First-principles data

GGA-PBE run on ZnPb4S2Te3 [Cm] (remark: doubtful) finished: me* = 0.34 m_e
GGA-PBE run on MoHfO5 [Pmn21] finished: me* = 1.12 m_e
optB88-vdW run on HfZr2SiO8 [Cmmm], on the lattice of Zr2TiSiO8 finished: me* = 0.87 m_e
LDA run on h-BN [P63/mmc] finished: me* = 0.51 m_e
rev-vdW-DF2 run on orthorhombic GeS [Pnma], +1% biaxial strain in the (100) plane (remark: doubtful) finished: me* = 0.27 m_e
GGA-PBE run on Li5PS4Cl2 [Amm2], -0.75% uniaxial strain along [010] finished: me* = 1.24 m_e
GGA-PBEsol run on alpha-LiBO2 finished: me* = 0.63 m_e
GGA-PBEsol run on Pb6SSe3Te2 [Pm] (remark: doubtful) finished: me* = 0.12 m_e
GGA-PBEsol run on PbCdTe2 [P3m1] (remark: doubtful) finished: me* = 0.32 m_e
GGA-PBE run on WMo3Se2Te6 [Imm2] finished: me* = 0.77 m_e
AM05 run on MgPbS2 [R-3m] finished: me* = 0.30 m_e
GGA-PBEsol run on Nb2SrLi2O7 [Cmcm], -1.5% uniaxial strain along [010], other dimensions held finished: me* = 0.45 m_e